Crystal, Space group, System, Functional, Remark, Result
barium fluoride, Fm-3m, "fluorite, sheared on the (001) plane in the [110] direction, all other stresses relaxed to zero", RPBE, -, shear stress (true) at 21% applied shear strain 3.07 GPa; shear stress (true) at 23.3% applied shear strain 3.11 GPa
TiO2, I41/amd, "anatase structure, in shear on (001) along [010], other stresses relaxed", RPBE, past the first instability in r2SCAN, shear stress (true) at 21% applied shear strain 4.98 GPa
AlTi2C, P6_3/mmc, "MAX phase, relaxed shear along [2-1-10] on (0001)", RPBE, -, shear stress (true) at 15.8% applied shear strain 9.71 GPa; shear stress (true) at 17.5% applied shear strain 9.03 GPa
AlN, F-43m, "in shear on (111) along [-1-12], other stresses relaxed", RPBE, -, shear stress (true) at 1.4% applied shear strain 1.21 GPa; shear stress (true) at 3.5% applied shear strain 3.19 GPa; shear stress (true) at 7% applied shear strain 6.88 GPa; shear stress (true) at 10.5% applied shear strain 11.0 GPa; shear stress (true) at 14% applied shear strain 15.4 GPa; shear stress (true) at 17.5% applied shear strain 19.8 GPa
GaSb, F-43m, "in shear on (111) along [11-2], other stresses relaxed", DFT-PBEsol, -, shear stress (true) at 21% applied shear strain 3.15 GPa; shear stress (true) at 24.5% applied shear strain 3.19 GPa; shear stress (true) at 28% applied shear strain 3.16 GPa; shear stress (true) at 31.5% applied shear strain 2.99 GPa
germanium telluride, R3m, "polar rhombohedral structure, shear on the (01-1-1) plane along [10-11], other stress components relaxed", RPBE, "past the peak, where the crystal may have given way", shear stress (true) at 5.2% applied shear strain 0.63 GPa
germanium, Fd-3m, "ordered Se-for-Ge substitution (1 per 16 Ge sites), F-43m Ge15Se cell, zero net charge, (111)[11-2] shear deformation with all other strains free to relax", RPBE, -, shear stress (true) at 21% applied shear strain 3.03 GPa; shear stress (true) at 24.5% applied shear strain 3.37 GPa; shear stress (true) at 28% applied shear strain 3.61 GPa; shear stress (true) at 31.5% applied shear strain 3.73 GPa; shear stress (true) at 35% applied shear strain 3.72 GPa; shear stress (true) at 38.5% applied shear strain 2.92 GPa
IrO2, P42/mnm, "rutile-type structure, in shear on (110) along [001], other stresses relaxed", DFT-PBEsol, past the first instability in r2SCAN, shear stress (true) at 31.5% applied shear strain 30.7 GPa; shear stress (true) at 33.2% applied shear strain 30.7 GPa; shear stress (true) at 35% applied shear strain 29.1 GPa
VN, Fm-3m, "in shear on (111) along [11-2], other stresses relaxed", DFT-PBEsol, "in r2SCAN the structure is unstable, or nearly so, even before it's strained", shear stress (true) at 21% applied shear strain 30.1 GPa; shear stress (true) at 24.5% applied shear strain 35.1 GPa; shear stress (true) at 28% applied shear strain 39.6 GPa; shear stress (true) at 31.5% applied shear strain 43.5 GPa; shear stress (true) at 35% applied shear strain 46.6 GPa; shear stress (true) at 38.5% applied shear strain 49.3 GPa
beryllium selenide, F-43m, pure shear stress on the (111) plane in the [1-10] direction, DFT-PBEsol, -, shear stress (true) at 21% applied shear strain 7.59 GPa; shear stress (true) at 24.5% applied shear strain 8.29 GPa; shear stress (true) at 28% applied shear strain 8.83 GPa; shear stress (true) at 31.5% applied shear strain 9.23 GPa; shear stress (true) at 35% applied shear strain 9.49 GPa; shear stress (true) at 38.5% applied shear strain 9.55 GPa
Zr, P63/mmc, "in shear on (10-10) along [-12-10], other stresses relaxed", DFT-PBEsol, -, shear stress (true) at 7.9% applied shear strain 1.77 GPa; shear stress (true) at 8.8% applied shear strain 1.47 GPa; shear stress (true) at 10.5% applied shear strain 1.04 GPa
platinum dialuminide, Fm-3m, "fluorite, sheared on the (111) plane in the [11-2] direction, all other stresses relaxed to zero", DFT-r2SCAN, past the first instability in r2SCAN, shear stress (true) at 35% applied shear strain 12.7 GPa
SnAg3, Pmmn, "D0a, b < c < a, (001)[010] shear, other stress components relaxed", DFT-PBEsol, -, shear stress (true) at 1.4% applied shear strain 0.48 GPa; shear stress (true) at 3.5% applied shear strain 1.15 GPa; shear stress (true) at 7% applied shear strain 2.08 GPa; shear stress (true) at 8.8% applied shear strain 2.43 GPa; shear stress (true) at 10.5% applied shear strain 2.65 GPa; shear stress (true) at 12% applied shear strain 2.78 GPa
magnesium fluoride, P4_2/mnm, "rutile structure, shear on the (010) plane in the [001] direction, remaining stresses relaxed to zero", DFT-r2SCAN, -, shear stress (true) at 1.4% applied shear strain 0.82 GPa; shear stress (true) at 3.5% applied shear strain 2.04 GPa; shear stress (true) at 7% applied shear strain 4.03 GPa; shear stress (true) at 10.5% applied shear strain 5.92 GPa; shear stress (true) at 14% applied shear strain 7.69 GPa; shear stress (true) at 17.5% applied shear strain 9.29 GPa
hafnium carbide, Fm-3m, pure shear stress on the (111) plane in the [11-2] direction, RPBE, past the first instability in r2SCAN, shear stress (true) at 42% applied shear strain 49.5 GPa; shear stress (true) at 45.5% applied shear strain 48.8 GPa; shear stress (true) at 49% applied shear strain 47.4 GPa
GaP, F-43m, "in shear on (111) along [-1-12], other stresses relaxed", DFT-PBEsol, -, shear stress (true) at 21% applied shear strain 10.4 GPa; shear stress (true) at 24.5% applied shear strain 11.5 GPa; shear stress (true) at 28% applied shear strain 12.0 GPa; shear stress (true) at 29.8% applied shear strain 11.9 GPa; shear stress (true) at 31.5% applied shear strain 11.4 GPa